Q: What does hybrid DFT (HSE06) give for V_O with added S near the a-HfO₂/a-In₂O₃ interface (1.0 Å into the amorphous HfO2 from interface 1) (remark: one site in one model; a lower structure may be missing; includes a wider rearrangement of the stack; its depth differs with its charge; not checked against measurements)?
A: The Eb(S) at EF = EV of a-In₂O₃ (vs. free S atom, Eb > 0 means bound) is 8.03 eV and the binding energy with respect to atomic S (positive = exothermic binding) at EF = EV + Eg/2 of amorphous In₂O₃ is 3.96 eV.

Task: estimate the hybrid DFT (HSE06) result for V_O with added S near the a-SiO₂/a-InGaZnO₄ interface (1.6 Å into the amorphous SiO2 from interface 1) (remark: one site in one model; not checked against measurements).
Answer: Eb(S) at constant q = +2 (vs. free S atom, Eb > 0 means bound) 0.54 eV, Eb(S) at constant q = 0 (vs. free S atom, Eb > 0 means bound) 4.95 eV, Eb(S) at EF = EV of a-InGaZnO₄ (vs. free S atom, Eb > 0 means bound) 0.54 eV, binding energy with respect to atomic S (positive = exothermic binding) at EF = EV + Eg/2 of amorphous InGaZnO₄ 1.23 eV and E_bind of S (isolated-atom reference, positive = stable against loss of the atom), EF at the amorphous InGaZnO₄ CBM 3.86 eV